{"formula": "amorphous mixed oxide of indium, gallium and zinc in the atomic proportions 3:1:2", "case": "O atom (neighbours Zn at 1.89 Å (which has 4 O), In at 2.06 Å (5 O), In at 2.14 Å (5 O), In at 2.52 Å (6 O); 3.4 Å from the defect) at an O vacancy (charge 0; the missing O was bonded to 2 In, 1 Ga and 1 Zn; nearest metals In at 1.5 Å, In at 1.7 Å, Ga at 2.3 Å, Zn at 2.9 Å and Ga at 3.4 Å)", "xc": "r²SCAN ΔSCF", "remark": "not checked against measurements; a learned potential made the glass; includes a lasting rearrangement of the glass", "O 1s XPS binding energy shift vs. the mean over O atoms in the defect-free film [eV]": -0.23}
{"formula": "SiCl2F2* dissociation into SiClF2* and Cl* on the Si-terminated C49-TiSi2(021) surface (a < c < b)", "xc": "optB88-vdW//rev-vdW-DF2", "remark": "the same calculation in rev-vdW-DF2 missed its lab check; the saddle is mainly another motion than the bond's breaking", "activation energy from the adsorbed reactant [eV]": 0.52, "transition-state energy relative to the gas-phase reactant [eV]": 0.13}
{"formula": "amorphous mixed oxide of indium, gallium and zinc in the atomic proportions 1:3:2", "case": "O atom (bonded to 1 In, 2 Ga and 1 Zn; 2.91 Å from the defect) at interstitial H (charge -1; as H on metal; nearest metals Ga at 1.6 Å, Ga at 2.4 Å, Zn at 2.4 Å, Ga at 2.8 Å and Zn at 2.9 Å)", "xc": "r2SCAN meta-GGA", "remark": "such values missed their lab check; a learned potential made the glass; usually not the lowest form at this charge; includes a lasting rearrangement of the glass", "¹⁷O quadrupole coupling constant (C_Q) [MHz]": 3.10, "electric field gradient asymmetry parameter": 0.45}
{"formula": "entrance-channel complex of the gas-phase MoOCl4 + SiH3OH → MoO(OSiH3)Cl3 + HCl reaction", "case": "singlet; second reactant: a molecular model of a lone silanol, in its smallest model; surface modeled: silica", "xc": "ωB97X-D3(BJ)", "H–Cl separation for the bond created by the reaction [Å]": 2.66, "Mayer bond order of the H–Cl bond formed in the reaction": 0.00}
{"formula": "Si nitride Si-N bond cleavage by HF2⁻ (Si(NH2)2F-NHSiH3 cluster, aqueous phase)", "case": "1 M etchant, 4 more waters treated explicitly, associative channel", "xc": "LC-ωPBE-D3(BJ)/SMD//B3LYP-D4", "remark": "this method missed its lab check", "Gibbs free energy of the third intermediate (adduct) relative to the separated reactants at 25 °C [kJ/mol]": -7.4, "G(TS4) − G(separated reactants) for H transfer at 25 °C [kJ/mol]": 4.5, "G(INT4, adduct) − G(separated reactants) at 25 °C [kJ/mol]": -2.4, "G_rel (TS5, H transfer, 25 °C, zero at separated reactants) [kJ/mol]": 19.6, "free energy of intermediate 5 (adduct) at 25 °C with respect to the separated reactants [kJ/mol]": 16.3, "TS6 Gibbs energy vs. free reactants (Si-N bond rupture, 25 °C) [kJ/mol]": 22.6}
{"formula": "SiHCl3 on beta-Si3N4 (0001) having 6.0 NH2/nm² plus 6.0 NH/nm²", "case": "molecularly adsorbed at 0.67 per nm²", "xc": "ωB97M-V//r²SCAN+rVV10", "remark": "not checked against measurements", "E_ad (negative values indicate attraction to the surface) [eV]": -0.72}
{"formula": "(010) 180° domain wall in orthorhombic Pca21 HfO2", "case": "with the tetragonal pattern kept and the polar layers in register, under -3% biaxial strain normal to the polar axis", "xc": "HSE06 on r²SCAN+rVV10 geometries", "remark": "not checked against measurements", "wall energy [mJ/m²]": 490.4, "barrier for rigid one-step wall motion, O staying in its cation tetrahedron [mJ/m²]": 23.5}
{"formula": "bare Ru(0001) surface", "case": "reaction Hf(NEtMe)4 → Hf(NEtMe)3* + NEtMe* (Hf(NEtMe)4 = tetrakis(ethylmethylamido)hafnium) at a full inhibitor layer of ethanol (bound by EtOH → C2H5O* + ½ H2; 5.7 per nm²), less one molecule per cell,, 1.57 nm² supercell", "xc": "rev-vdW-DF2//r²SCAN+rVV10", "remark": "not checked against measurements; a product has no bond to the surface, and might desorb; includes a rearrangement of the surface; the inhibitors move aside, over an unknown barrier", "reaction energy to the adsorbed products, relative to the separated reactants [eV]": -0.99}
{"formula": "one substitutional platinum atom on the molybdenum sublattice 4.6 Å beneath the Mo/Si-terminated (110) facet of tetragonal-phase MoSi2", "xc": "rev-vdW-DF2", "signed vertical distance of Pt above the clean slab's top atoms [Å]": -4.53, "Pt offset from the lattice site [Å]": 0.03, "nearest-neighbor Pt–Si distance [Å]": 2.66, "nearest-neighbor Pt–Mo distance [Å]": 3.17, "net charge on platinum (Bader partitioning) [e]": -1.10, "maximum host-atom displacement [Å]": 0.13}
{"formula": "TiN(111) with a full monolayer of O at the next-layer N lattice sites and 1/3 ML H bonded to O", "case": "reaction O-H* + Ru(tmm)(CO)3 → O-Ru(CO)3(tmm·H)* (Ru(tmm)(CO)3 = tricarbonyl(trimethylenemethane)ruthenium), surface cell area 0.93 nm², p = 10 Pa", "xc": "transition-state theory on r²SCAN+rVV10", "remark": "this method missed its lab check on sticking probabilities; a structure isn't fully relaxed; the product can fall back, so it assumes a further step that takes 1 s; the saddle may be that of another motion", "log10 of the net turnover frequency in s⁻¹ at 150 °C, neglecting competing reactions": -10.9, "log10 of the net turnover frequency in s⁻¹ at 250 °C, neglecting competing reactions": -9.0, "log10 of the net turnover frequency in s⁻¹ at 350 °C, neglecting competing reactions": -9.0, "log10 of the net turnover frequency in s⁻¹ at 450 °C, neglecting competing reactions": -9.7}
{"formula": "dissociative electron attachment to gas-phase GeH3(OH) yielding H⁻ and GeH2(OH)", "xc": "r²SCAN-D4//ωB97X-D3(BJ)", "remark": "not checked against measurements", "thermodynamic threshold (T = 0 K) [eV]": 2.70}
{"formula": "amorphous mixed oxide of indium, gallium and zinc in the atomic proportions 2:2:1", "case": "Ga atom (bonded to 5 O at 1.86 to 2.13 Å) (the lower in coupling of 2 such), undefected host, quenched structure no. 5", "xc": "r²SCAN with semicore states", "remark": "such values missed their lab check; a learned potential made the glass", "nuclear quadrupole coupling constant C_Q of ⁷¹Ga [MHz]": -10.8}